Simulation summary

* InGaAlAs$_3$ (Imm2), (010) slab, 6.2 Å thick film: PET-MAD-S 1.6 (machine-learned potential) surface energy γ 0.73 J/m²